Simulation summary

| formula | symmetry | functional | remark | E_form [eV/atom] |
|---|---|---|---|---|
| Mo3PtRh2 | P3m1 | SevenNet-l3i5 (machine-learned potential) | - | -0.07 |
| O5TiW | Amm2 | optB88-vdW | doubtful: it includes the strain energy of another functional's geometry | -2.45 |
| FePt2In | P4/mmm | GGA-PBEsol | not the ground state | -0.25 |
| RbCd4P2As | R-3m | BEEF-vdW | - | -0.21 |